[r²SCAN] Ca2Os3B5 [C2], H at an interstitial site: binding energy of a single interstitial H atom = 0.09 eV, excess volume of the cell with one added H atom over the pristine cell = 2.8 Å3, total magnetic moment of the cell with one extra H atom relative to the pristine cell = 0.00 μ_B
[r2SCAN+rVV10] KSn3Te4(010) [Cmmm]: surface energy per unit area = 0.26 J/m2
[r²SCAN] LaNb3O9 [C2/m]: D_calc = 5.07 g/cm³, energy relative to competing phases = 26 meV/atom, energy of cohesion = 6.87 eV atom⁻¹
[r²SCAN] IrB2 [Pmmn]: D_calc = 12.43 g/cm³, energy relative to competing phases = 59 meV/atom, energy of cohesion = 6.62 eV atom⁻¹, density of states at the Fermi energy = 0.26 per eV per atom